Q: What does HSE06 on r2SCAN geometries give for an In atom (neighbours O at 2.10, 2.11 and 2.11 Å; nearest metal Zn at 2.74 Å; 2.06 Å from the defect) with the most spin in its sphere at an O vacancy holding one H (charge 0; as H on metal; the missing O was bonded to 2 In, 1 Ga and 1 Zn; nearest metals Zn at 1.6 Å, In at 2.1 Å, In at 2.7 Å, Ga at 3.2 Å and Zn at 3.5 Å) in low-density non-crystalline InGaZnO<sub>4</sub> (mass density 5.53 g/cm³) (remark: a learned potential made the glass; this form is never the stable one in HSE06)?
A: The net s spin on the atom (in its PAW sphere) is 0.186 electrons, the net p spin on the atom (in its PAW sphere) is 0.102 electrons and the net d spin on the atom (in its PAW sphere) is -0.003 electrons.